DFT results

DD-PBE0 on HSE06 geometries run on C (Fd-3m), Ge on C's site next to Mg on C's site, charge -1, spin 1/2, about Cs symmetry, nucleus: Ge with 4 C at 1.86 to 2.01 Å and 1 Mg at 2.25 Å, part of the defect, 2.01 Å from the atom with the most spin (remark: the isotropic part lacks core polarization) finished: isotropic ⁷³Ge hyperfine coupling a = -10.6 MHz, axial ⁷³Ge hyperfine coupling b (A∥ = a + 2b) = -1.26 MHz
LAK on r2SCAN geometries run on amorphous In-Ga-Zn oxide (In:Ga:Zn = 1:4:1), Zn atom (bonded to 3 O; to 4 O without the defect; 2.55 Å from the defect) at an O vacancy (charge +2; the missing O was bonded to 1 In, 1 Ga and 1 Zn; nearest metals Ga at 2.4 Å, Zn at 2.6 Å, In at 2.6 Å, Ga at 2.8 Å and Ga at 2.9 Å) (remark: such values missed their lab check; a learned potential made the glass) finished: quadrupole coupling C_Q of ⁶⁷Zn = 57.0 MHz
r2SCAN meta-GGA run on CuAu-I ordered In0.5Ga0.5As (P-4m2), silicon substitutional on gallium (Si_Ga), In and Ga in alternate (001) planes (the real alloy is mostly random), charge +1, D2d symmetry, local vibrational mode: the highest of 2, 2-fold degenerate finished: harmonic wavenumber = 353 cm-1, harmonic wavenumber (64-site cell, one k-point) = 355 cm-1, harmonic wavenumber (³⁰Si in place of ²⁸Si at the defect's Si) = 343 cm-1
LAK on r2SCAN geometries run on amorphous In-Ga oxide (In:Ga = 3:1), H atom (neighbours In at 1.92 Å (which has 5 O), In at 2.07 Å (6 O); nearest O at 2.55 and 2.62 Å) at an O vacancy holding two H (charge +2; as one H on metal and a hydroxyl; the missing O was bonded to 3 In and 1 Ga; nearest metals In at 2.1 Å, Ga at 2.2 Å, In at 2.2 Å, In at 2.5 Å and In at 3.4 Å) (remark: such values missed their lab check, which had only other elements; a learned potential made the glass) finished: quadrupole coupling C_Q of ²H = 0.032 MHz, field-gradient asymmetry η = 0.69
PBEsol (partly with r2SCAN force constants) + T-matrix and Boltzmann transport run on ZB indium monoarsenide, hydrogen substitutional on arsenic (H_As), q = 0, H displaced into an interstitial–vacancy-like geometry, n_def = 1 × 10²⁰ cm⁻³ (remark: the same calculation in r2SCAN missed its lab check; from a small supercell, whose images affect the defect strongly; the host's gap nearly or wholly closes in this functional; rough, as a distortion around the defect is nearly unstable) finished: lattice thermal conductivity at 200 K = 11.4 W/(m K), lattice thermal conductivity at 400 K = 6.78 W/(m K), lattice thermal conductivity at 600 K = 4.84 W/(m K)
r2SCAN+rVV10//rev-vdW-DF2 run on Al(CH3)2Cl* + NiCl2* → Al(CH3)2Cl2* + NiCl* on NiAl(110) (Al/Ni termination) (remark: this method puts whole depositions too far uphill) finished: reaction energy (each species adsorbed separately) = 0.32 eV
LAK on r2SCAN geometries run on amorphous InGaZnO_x (In/Ga/Zn molar ratio 1/2/1), O atom (bonded to 3 Ga; 2.48 Å from the defect) at an O vacancy holding one H (charge -1; as H on metal; the missing O was bonded to 1 In, 1 Ga and 1 Zn; nearest metals Ga at 1.8 Å, Zn at 2.1 Å, In at 2.6 Å, Zn at 3.0 Å and Ga at 3.2 Å) (remark: such values missed their lab check; a learned potential made the glass; it may ionize in a larger cell; metals trap two of the electrons, and in HSE06 such forms are almost never as stable as charge +1) finished: quadrupole coupling C_Q of ¹⁷O = 5.46 MHz
PBEsol ΔSCF on r2SCAN+rVV10 geometries run on silanol-terminated SiO2 (α-cristobalite, (101) face) with 4.9 single ≡Si–OH sites per nm², O atom (in a molecule with no bond to the surface; bonded to C; one of 2 alike) of intact adsorbed RuCpEt(CO)2, surface concentration Γ = 0.61 nm⁻² (remark: its lab check passed, but had no case like this) finished: core-level O 1s binding energy (from the vacuum level of the adsorbate-free surface, calibrated to one measured line) = 539.06 eV, core-level O 1s binding-energy shift (relative to the substrate's own line) = 1.12 eV